DFT results

optB88-vdW predicts that tetragonal Ti₃VCN₃ (#99) has an electronic DOS in a window of about ±0.2 eV centered on the Fermi energy of 0.520 states/eV per atom.
r2SCAN+D3(BJ) gives Pt2Se3Te (P3m1) (+2% uniaxial strain along [1-100]) an electronic DOS in a window of about ±0.2 eV centered on the Fermi energy of 0.266 states/eV per atom, a strain energy E_s of 3.203 meV per atom and a uniaxial tensile stress (negative in compression) of 2.438 GPa.
MS-PBEl gives trigonal Ge₂Si₃C₃ (#156) an electronic DOS in a window of about ±0.2 eV centered on the Fermi energy of 0.222 states/eV per atom.
rev-vdW-DF2 gives Ti2MoAl (P4/mmm) an electronic DOS in a window of about ±0.2 eV centered on the Fermi energy of 0.676 states/eV per atom and a mean Fermi speed of 3.494 10⁵ m/s.
MS1 predicts that hexagonal TaNb₃C₂N₂ (#187) has an electronic DOS in a window of about ±0.2 eV centered on the Fermi energy of 0.395 states/eV per atom.
LAK predicts that tetragonal intermetallic MgTi₂W (#123) has an electronic DOS in a window of about ±0.2 eV centered on the Fermi energy of 0.858 states/eV per atom and a mean Fermi speed of 2.792 10⁵ m/s.
r²SCAN gives WSnS2Se2 (P-3m1) an electronic DOS in a window of about ±0.2 eV centered on the Fermi energy of 0.232 states/eV per atom.
PBEsol+SOC predicts that rhombohedral K₂MoBr₆ (potassium molybdenum bromide) (#148) has an electronic DOS in a window of about ±0.2 eV centered on the Fermi energy of 0.548 states/eV per atom, a maximum spin magnetic moment on a single atom of 1.657 μB and a largest orbital moment magnitude on any atom of 0.132 μB.